formula & case & method & remark & minimum principal value of the onsite force-constant tensor Φ$_{ii}$ of the iridium atom [eV/Å²] & on-site force constant of Ir along the intermediate principal axis [eV/Å²] & Ir self-force constant along the stiffest principal axis [eV/Å²] \\
\hline
4H-silicon carbide & Ir replacing C (Ir$_\text{C}$), 4H structure, k site of the C sublattice, defect charge +1 & HSE06 & from a small supercell, whose images affect the defect strongly & 28.7 & 28.7 & 29.5 \\